Calculated properties

Task: estimate the TASK result for InAl₂AsSb₂ (Imm2).
Answer: hole conductivity effective mass (directional harmonic mean) 0.222 m₀

Task: estimate the optB88-vdW result for SrYAuSe₃ (P2₁/m).
Answer: hole conductivity effective mass (directional harmonic mean) 0.384 m₀

Q: What does DFT-LDA give for Zn₆TeS₅ (P31m)?
A: The hole conductivity effective mass (directional harmonic mean) is 0.381 m₀.

Task: estimate the GGA-PBEsol result for Pd₅O₈ (F4̄3m) (remark: doubtful: the gap is so narrow that the bands may be inverted).
Answer: hole conductivity effective mass (directional harmonic mean) 2.744 m₀